Calculated properties

With DFT-PBE, we obtain for LiAg (space group I4₁/amd) (remark: doubtful: the cell and its end members may not have kept one structure) a ΔH_mix from the P63/mmc end members Li and Ag of -225.8 meV per atom.